Calculated properties

Q: What does PBEsol0 give for La2Br3I3 (space group P-6, no. 174)?
A: The calculated band gap is 4.4 eV.

Task: estimate the MACE-MPA-0+D3(BJ) (machine-learned potential) result for ZnMgFeH6 (space group F-43m, no. 216) (remark: without LO-TO splitting).
Answer: top optical phonon 1930 cm⁻¹

Task: estimate the DFT (r2SCAN) result for La4Zr3O12 (space group R-3, no. 148) (biaxially strained by +1.6% in the (10-10) plane).
Answer: calculated band gap 4.5 eV

Q: What does DFT-PBEsol give for Cs4CdNi3F12 (space group R-3m, no. 166) (biaxially strained by +1.2% in the (0001) plane)?
A: The net moment is 0.3 μB per atom.